Calculated properties

Pt2GaSi (platinum gallium silicide) (P21/m, monoclinic), neutral gallium self-interstitial, 32-atom host supercell, chemical potentials taken from the elemental phases | PBEsol | formation energy E_f: 2.48 eV
VMnAl2 (P4/mmm), neutral He interstitial, 32-atom cell, from the pure elements | PBEsol (remark: doubtful: the cell isn't fully relaxed) | formation energy E_f: 4.65 eV
Sc2GaAl2N5 (R-3m), neutral Al-on-Ga antisite, 40-atom cell, from the pure elements | AM05 (remark: doubtful: it includes the strain energy of another functional's geometry) | formation energy E_f: -2.29 eV
Sn5Si7 (tin silicide) (Pmm2, orthorhombic), neutral silicon vacancy (site 5 of 7), Sn-rich limit, 24-atom supercell | PBEsol | formation energy E_f: 2.19 eV
TiMo2TaS8 (P-6m2), neutral Ta-on-Mo antisite, 36-atom cell, from the pure elements | PET-OMat-S (machine-learned potential) (remark: doubtful: it includes the strain energy of another functional's geometry) | formation energy E_f: -0.67 eV
La2Pt3Sn intermetallic (P63/mmc, hexagonal), neutral antisite platinum on the tin sublattice, 36-atom host supercell, chemical potentials taken from the elemental phases | PBEsol | formation energy E_f: 0.30 eV
Pd7Cu3 intermetallic (C2/m, monoclinic), neutral oxygen in an interstitial position, Pd-rich limit, 30-atom supercell | MACE-MPA-0 (machine-learned potential) | formation energy E_f: 0.89 eV
ordered Cd0.125Hg0.875S0.375Te0.625 (P1, triclinic), neutral sulfur vacancy (site 2 of 3), 32-atom host supercell, chemical potentials taken from the elemental phases | PET-MAD-S 1.6 (machine-learned potential) | formation energy E_f: 1.11 eV
Ga4PAs2Sb (Amm2), neutral Ga vacancy (next to 2 As and 2 Sb), 32-atom cell, from the pure elements | HSE06 (remark: doubtful: it includes the strain energy of another functional's geometry) | formation energy E_f: 2.51 eV
SrTi2O5 (strontium titanium oxide) (C2, monoclinic), neutral oxygen vacancy (site 5 of 8), 48-atom host supercell, chemical potentials taken from the elemental phases | r²SCAN+D3(BJ) (remark: doubtful: it includes the strain energy of another functional's geometry) | formation energy E_f: 6.02 eV
TlAlI4 (thallium aluminum iodide) (P21/c, monoclinic), neutral helium in an interstitial position, 24-atom host supercell, chemical potentials taken from the elemental phases | HSE06 | formation energy E_f: 0.07 eV
Ca3Ag2Al7 intermetallic (R-3m, rhombohedral), neutral carbon in an interstitial position, 48-atom host supercell, chemical potentials taken from the elemental phases | HSE06 (remark: doubtful: it includes the strain energy of another functional's geometry) | formation energy E_f: 2.00 eV
FrMnBr3 (francium manganese bromide) (P63/mmc, hexagonal), neutral bromine vacancy, 30-atom host supercell, chemical potentials taken from the elemental phases | r²SCAN+rVV10 (remark: not the ground state) | formation energy E_f: 3.86 eV
Hf5CN4 (I4/mmm, tetragonal), neutral hafnium vacancy (next to 1 C and 5 N), 50-atom host supercell, chemical potentials taken from the elemental phases | BEEF-vdW (remark: doubtful: it includes the strain energy of another functional's geometry) | formation energy E_f: 2.52 eV
Cs2PbF6 (cesium lead fluoride) (P-3m1, trigonal), neutral lead self-interstitial, 27-atom host supercell, chemical potentials taken from the elemental phases | r2SCAN | formation energy E_f: -1.07 eV
Sn2AgTeSe3 (R-3m, rhombohedral), neutral antisite tellurium on the tin sublattice (next to 6 Se), 28-atom host supercell, chemical potentials taken from the elemental phases | r2SCAN | formation energy E_f: 1.51 eV
In2S5 (Cc), neutral S interstitial, 28-atom cell, In-rich | PBEsol | formation energy E_f: 1.82 eV
TaLaN2O (Pmc21, orthorhombic), neutral tantalum vacancy, 40-atom host supercell, chemical potentials taken from the elemental phases | PBEsol (remark: doubtful) | formation energy E_f: 12.99 eV
YRh5SnP2 (P4/mmm), neutral P vacancy, 36-atom cell, from the pure elements | r²SCAN+rVV10 (remark: doubtful: it includes the strain energy of another functional's geometry) | formation energy E_f: 3.92 eV
V6AuSi (vanadium gold silicide) (Pm-3, cubic), neutral antisite gold on the silicon sublattice, 32-atom host supercell, chemical potentials taken from the elemental phases | r2SCAN | formation energy E_f: 1.18 eV
HfTiZn2 (Fm-3m), neutral Hf vacancy, 32-atom cell, from the pure elements | MACE-MPA-0 (machine-learned potential) | formation energy E_f: 1.36 eV
Sc4InAlN6 (scandium indium aluminum nitride) (Pmm2, orthorhombic), neutral antisite scandium on the aluminum sublattice, 48-atom host supercell, chemical potentials taken from the elemental phases | r2SCAN | formation energy E_f: -2.12 eV
NbRh2Cu intermetallic (P4/mmm, tetragonal), neutral antisite niobium on the copper sublattice, 32-atom host supercell, chemical potentials taken from the elemental phases | HSE06 (remark: doubtful: it includes the strain energy of another functional's geometry) | formation energy E_f: 0.59 eV
ordered Mg0.125Zn0.875O (C2/m, monoclinic), neutral oxygen self-interstitial, 48-atom host supercell, chemical potentials taken from the elemental phases | PBEsol | formation energy E_f: 1.69 eV
VHfTaC3 (P3m1), neutral V vacancy (site 1 of 2), 48-atom cell, from the pure elements | r2SCAN | formation energy E_f: 5.64 eV
MgCaP2Se6, neutral selenium vacancy in a sheet, 30-atom host supercell, chemical potentials taken from the elemental phases | r²SCAN-L (remark: doubtful: it includes the strain energy of another functional's geometry) | formation energy E_f: 1.13 eV
ordered Hf0.2Ti0.8C (C2/m, monoclinic), neutral titanium vacancy (site 2 of 2), 30-atom host supercell, chemical potentials taken from the elemental phases | r2SCAN | formation energy E_f: 9.35 eV
MnAu5Cu2 intermetallic (Pbam, orthorhombic), neutral manganese vacancy, 32-atom host supercell, chemical potentials taken from the elemental phases | r2SCAN | formation energy E_f: 1.19 eV
TaSn3SSe7 (Pm), neutral O interstitial, 24-atom cell, from the pure elements | r²SCAN+D3(BJ) | formation energy E_f: -1.20 eV
CdPb4Se2Te3 (Cm, monoclinic), neutral antisite tellurium on the lead sublattice (site 1 of 4), 30-atom host supercell, chemical potentials taken from the elemental phases | HSE06 | formation energy E_f: 1.89 eV
Sc2NiAl8 intermetallic (P4/mmm, tetragonal), neutral nickel self-interstitial, 44-atom host supercell, chemical potentials taken from the elemental phases | r2SCAN | formation energy E_f: -0.30 eV
MgCd5Hg2Te8 (Pm), neutral Te vacancy (site 5 of 8), 32-atom cell, from the pure elements | PBEsol | formation energy E_f: 0.58 eV